Simulation summary

Compound; Symmetry; Case; Theory; Remark; Volume per atom [A^3/atom]
tetragonal Cs4TlCl5; I4, No. 79; -; r²SCAN+SOC; -; 41
monoclinic HgPb3S2Te2; Cm, No. 8; -; DFT-HSE06; -; 34
V3Cu2; I4/mmm; -; DFT-PBEsol; -; 12
orthorhombic V3MoSi2Ge2; Pmm2, No. 25; -; DFT-HSE06; -; 14
tetragonal ZrV; P4/nmm, No. 129; -; PET-OMAD-S (machine-learned potential); -; 17
rhombohedral ordered In0.8Al0.2As0.8Sb0.2; R3m, No. 160; -; DFT-r2SCAN; -; 29
rhombohedral TlTaF6; R-3m, No. 166; -; DFT-PBEsol; -; 17
monoclinic K3Sc3Se2STe3; Cm, No. 8; +1.6% uniaxial strain along [100]; PET-OMat-S (machine-learned potential); -; 29
monoclinic Sn3Se2I2; C2/m, No. 12; -; PET-OMAD-S (machine-learned potential); doubtful: it relaxed to a cell whose proportions differ from the given one's by over 8%; 33
Sr2AgAl; Amm2; -; DFT-HSE06; -; 34
orthorhombic HfTi2V6Mn3; Immm, No. 71; -; HSEsol; -; 13
monoclinic CaGaAlSe2S2; P2_1, No. 4; -; r²SCAN+D3(BJ)-ATM; -; 24